DD-PBE0 on HSE06 geometries gives C on Ge's site next to N on Ge's site in diamond-cubic Ge in Fd-3m (at the measured lattice, charge -2, spin 1/2, about C1 symmetry, nucleus: Ge with 3 Ge at 2.49 to 2.54 Å, 3.22 Å from the atom with the most spin) (remark: probably depends on the cell's size; rough, as it's sensitive to the k-mesh; the isotropic part lacks core polarization) an isotropic ⁷³Ge hyperfine constant of -120 MHz and an anisotropic ⁷³Ge hyperfine coupling constant b (A∥ = a + 2b) of -4.39 MHz.